Computed values

formula; space group; case; method; remark; result
CoRuAu2; I-4m2; -; SevenNet-0 (machine-learned potential); doubtful: it relaxed to a cell whose proportions differ from the given one's by over 8%; minimum optical phonon frequency ω_min at the Γ point (imaginary modes negative) -67.89 1/cm
Pt3Al; I4/mcm; -; r2SCAN-L; -; electronic DOS in a window of about ±0.4 eV centered on the Fermi energy 0.534 states/eV per atom
TaWZr2C4; P2/m; -; PET-OMat-S (machine-learned potential); -; "modulus of rigidity (Hill average) 183.1 GPa; polycrystalline Young's modulus (Hill) 448.0 GPa; ν_VRH 0.224; aggregate compressional wave velocity VP 7.005 km/s; vt (polycrystal) 4.180 km/s; elastic Debye temperature θD 605.1 K"
Hf2Pb; Cmcm; on the lattice of Ti2Pb; DFT-PBEsol; without LO-TO splitting; highest phonon wavenumber at q = 0 (without LO–TO splitting) 206 1/cm
CuAlTe2; Pm; at 0.5 GPa; HSE06+D3; doubtful; minimum optical phonon frequency ω_min at the Γ point (imaginary modes negative) 30.69 1/cm
infinite-layer CaCuO2; -; -1.5% uniaxial strain along [110]; WC; -; "electronic DOS in a window of about ±0.2 eV centered on the Fermi energy 0.174 states/eV per atom; mean Fermi velocity ⟨vF⟩ 6.744 10⁵ m/s"
KAlSiO4; I-4; -; MACE-MPA-0 (machine-learned potential); -; minimum optical phonon frequency ω_min at the Γ point (imaginary modes negative) 75.90 1/cm
TiNbAu; P4/nmm; +1.6% uniaxial strain along [100]; MACE-MPA-0 (machine-learned potential); -; volume per atom 17.5 Å³/atom